{"compound": "AuAg2In", "space_group": "I4/mmm, No. 139", "method": "r2SCAN", "heat of formation [eV per atom]": -0.12}
{"compound": "Co2Sb3", "space_group": "R-3c, No. 167", "method": "PBEsol", "C33 [GPa]": 162.2, "C44 [GPa]": 77.22, "polycrystalline Poisson's ratio ν (Hill average)": 0.309, "speed of sound (longitudinal, polycrystalline) [km/s]": 4.694, "transverse wave speed cT in a polycrystalline solid [km/s]": 2.466, "Debye temperature from elastic constants [K]": 309.5}
{"compound": "LaYCu2Si2", "space_group": "P-3m1, No. 164", "system": "(11-20) surface, slab thickness = 6.2 Å", "method": "AM05", "remark": "doubtful: it includes the strain energy of another functional's geometry", "E_surf [J m-2]": 1.72}
{"compound": "Be2Sn2P3Bi", "space_group": "P1, No. 1", "method": "r2SCAN", "theoretical electronic band gap [eV]": 0.34}